Crystal, Space group, Case, Theory, Remark, Result
AuAsO₂, "R3̄m, rhombohedral", fixed AuSbO₂ cell, PBEsol, doubtful, electronic density of states near the Fermi level (within about 0.2 eV) 0.072 states/eV per atom
Pd₃AuCu₄, "Pmm2, orthorhombic", -, PBE, "doubtful: the k-mesh, or the interpolation on it, may be too coarse", electronic density of states near the Fermi level (within about 0.2 eV) 0.400 states/eV per atom
1T-CrSe₂, -, "+3% (0001) biaxial strain, out-of-plane dimension fixed", rev-vdW-DF2, -, electronic density of states near the Fermi level (within about 0.2 eV) 0.619 states/eV per atom; ⟨v_F⟩ 3.646 10⁵ m/s; spin polarisation near the Fermi level 66.09 %; largest atomic spin magnetic moment 2.562 μB; elastic strain energy 14.95 meV per atom; mean in-plane normal stress in the tension-positive convention 3.809 GPa
rock-salt SiC, "Fm3̄m, cubic", -, PBE, -, electronic density of states near the Fermi level (within about 0.2 eV) 0.138 states/eV per atom